{"compound": "InSn₂Te₄ (110)", "space_group": "I-42d, No. 122", "system": "3.7 Å thick layer", "method": "r²SCAN", "surface energy per unit area [J/m^2]": 0.26}
{"compound": "Mo₂Si₃Ge (010)", "space_group": "Amm2, No. 38", "system": "4.6 Å thick layer", "method": "MACE-MPA-0 (machine-learned potential)", "surface energy per unit area [J/m^2]": 1.77}
{"compound": "Pd₆AgZn₂ (010)", "space_group": "Fmmm, No. 69", "system": "10.9 Å thick layer", "method": "PBEsol", "surface energy per unit area [J/m^2]": 1.82}
{"compound": "rock-salt ThN (001)", "space_group": "Fm-3m, No. 225", "system": "15.4 Å thick layer", "method": "HSE06", "remark": "doubtful: it includes the strain energy of another functional's geometry", "surface energy per unit area [J/m^2]": 1.25}
{"compound": "RhPt₂Zn (11-20)", "space_group": "R-3m, No. 166", "system": "9.6 Å thick layer", "method": "MACE-MPA-0 (machine-learned potential)", "surface energy per unit area [J/m^2]": 1.83}
{"compound": "wurtzite AlP (11-20)", "system": "15.4 Å thick layer", "method": "r²SCAN", "surface energy per unit area [J/m^2]": 0.95}
{"compound": "Rb₂VF₂Cl₄ (110)", "space_group": "C2/m, No. 12", "system": "5.6 Å thick layer", "method": "PBEsol", "surface energy per unit area [J/m^2]": 0.07}
{"compound": "CaV2Ga4", "space_group": "I4/mmm", "system": "(101) surface, 4.0 Å film", "method": "rMS-RPBEl", "remark": "doubtful: it includes the strain energy of another functional's geometry", "surface energy per unit area [J/m^2]": 1.57}
{"compound": "Rb₂HOBr (010)", "space_group": "P2₁/m, No. 11", "system": "4.4 Å thick layer", "method": "r²SCAN", "surface energy per unit area [J/m^2]": 0.23}
{"compound": "Ru₂O₅ (001)", "space_group": "C2/m, No. 12", "system": "9.7 Å thick layer", "method": "WC", "surface energy per unit area [J/m^2]": 0.89}
{"compound": "BeZnS₂ (010)", "space_group": "Pmn2₁, No. 31", "system": "21.7 Å thick layer", "method": "LDA", "remark": "doubtful: it includes the strain energy of another functional's geometry", "surface energy per unit area [J/m^2]": 0.84}
{"compound": "Ti₂In₂N (10-11)", "space_group": "R-3m, No. 166", "system": "10.8 Å thick layer", "method": "LDA", "remark": "doubtful: it includes the strain energy of another functional's geometry", "surface energy per unit area [J/m^2]": 2.01}
{"compound": "LaIrGe (11-20)", "space_group": "P6₃/mmc, No. 194", "system": "6.4 Å thick layer", "method": "r2SCAN+SOC", "remark": "doubtful: it includes the strain energy of another functional's geometry", "surface energy per unit area [J/m^2]": 1.41}
{"compound": "Au (0001)", "space_group": "R-3m, No. 166", "system": "7.1 Å thick layer", "method": "r²SCAN", "surface energy per unit area [J/m^2]": 0.83, "measured": "Au (fcc, Fm-3m): mean surface energy = 1.4 J/m² (solid surface tension)"}
{"compound": "IrBiS (100)", "space_group": "Pca2₁, No. 29", "system": "6.1 Å thick layer", "method": "HSE06", "remark": "doubtful: it includes the strain energy of another functional's geometry", "surface energy per unit area [J/m^2]": 0.92}
{"compound": "RbCaCO3F", "space_group": "P-6m2", "system": "(11-20) surface, 10.2 Å film", "method": "PBEsol", "surface energy per unit area [J/m^2]": 0.41}